crystal	case	theory	remark	result
4H-SiC(11-20) with 0.9 O per nm² adsorbed onto the initially bare surface	1.07 nm² cell	HSE06//r2SCAN+rVV10	a rebuilt layer, which a real surface needn't reach; r2SCAN+rVV10 missed its lab check on level shifts; this coverage is unstable against its neighbours, or a lower structure was missed	VBM of the upper half of the slab vs. vacuum -5.83 eV; lowest unoccupied state in the upper half of the slab, referenced to the vacuum level -3.94 eV
an adatom of Zr on free-standing monolayer 2H-MoTe2	-	HSE06	the same atoms are lower as another defect; not checked against measurements	E_f^0 referenced to hcp zirconium 3.72 eV
chlorine interstitial defect in a-Ga-Zn-O, Ga/Zn = 1/5	Fermi level at the conduction band minimum, against ½Cl2	HSE06	a learned potential made the glass; not checked against measurements	site-to-site standard deviation of the formation energy in charge state -1 0.38 eV
an SnS-type monolayer of PbSnSe2 (Sn and Se above, Pb and Se below)	uniform polarization reversal at fixed lattice, s is the path length over all atoms	r2SCAN+rVV10	not checked against measurements	ferroelectric displacement of the metal ions along armchair at s = 0.12 Å 0.15 Å; ferroelectric displacement of the metal ions along armchair at s = 0.21 Å 0.09 Å; ferroelectric displacement of the metal ions along armchair at s = 0.31 Å 0.00 Å; ferroelectric displacement of the metal ions along armchair at s = 0.37 Å -0.05 Å; ferroelectric displacement of the metal ions along armchair at s = 0.42 Å -0.09 Å; ferroelectric displacement of the metal ions along armchair at s = 0.47 Å -0.13 Å